Computed values

| Crystal | System | Method | Remark | Result |
|---|---|---|---|---|
| a Si dangling bond (backed by three C) near the interface of SiO2 on the polar faces of 4H-SiC | 0.8 Å into the 4H-SiC from interface 1, the Si face, (0001), of 4H-SiC against SiO2, total charge 0, reaction: Si• + H2S → Si-SH + H | HISS | one path at one site in one model; more than one step, with one saddle converged; not checked against measurements | energy of the transition state relative to the neutral dangling bond alone and H2S in the gas 2.47 eV |
| dangling bond on a silicon atom with two Si and one O nearest neighbors, in the vicinity of the HfSiO4/Si(001) interface | 0.6 Å into the Si from interface 2, the lower (001) face of Si against HfSiO4, total charge 0, reaction: Si• + H2S → Si-SH + H | r²SCAN | one path at one site in one model; the bonds that change differ from those named; the released atom ends up bonded, not free; not checked against measurements | energy of the transition state relative to the neutral dangling bond alone and H2S in the gas 1.14 eV; energy of the final state relative to the neutral dangling bond alone and H2S in the gas 0.25 eV |